LuTaO4 [P21], compare: structure by LDA against the same structure -> LDA energy relative to the lower-energy structure reported for its trial 32 meV atom⁻¹
Rb2LiAlF6 [Fm-3m, no. 225], compare: structure by LDA against the same structure -> LDA energy relative to the lower-energy structure reported for its trial 13 meV atom⁻¹
NaNbO3 [Pm-3m, no. 221], compare: structure by LDA against the same structure -> LDA energy relative to the lower-energy structure reported for its trial 35 meV atom⁻¹
TaC [P6_3/mmc, no. 194], compare: structure by LDA against the same structure -> LDA energy relative to the lower-energy structure reported for its trial 59 meV atom⁻¹
KAl(SO4)2 [P-3m1, no. 164], compare: structure by LDA against the same structure -> LDA energy relative to the lower-energy structure reported for its trial 36 meV atom⁻¹
Li2GeO3 [Cmc2_1, no. 36], compare: structure by LDA against the same structure -> LDA energy relative to the lower-energy structure reported for its trial 46 meV atom⁻¹
cotunnite HfO2 [Pnma], compare: structure by LDA against the same structure -> LDA energy relative to the lower-energy structure reported for its trial 67 meV atom⁻¹
BeCN2 [I-4m2, no. 119], compare: structure by LDA against the same structure -> LDA energy relative to the lower-energy structure reported for its trial 161 meV atom⁻¹
CaTa2O6 [Pmc2_1, no. 26], compare: structure by LDA against the same structure -> LDA energy relative to the lower-energy structure reported for its trial 25 meV atom⁻¹
BiF3 [Fm-3m], compare: structure by LDA against the same structure -> LDA energy relative to the lower-energy structure reported for its trial 192 meV atom⁻¹
Na2ZnO2 [Ibam, no. 72], compare: structure by LDA against the same structure -> LDA energy relative to the lower-energy structure reported for its trial 32 meV atom⁻¹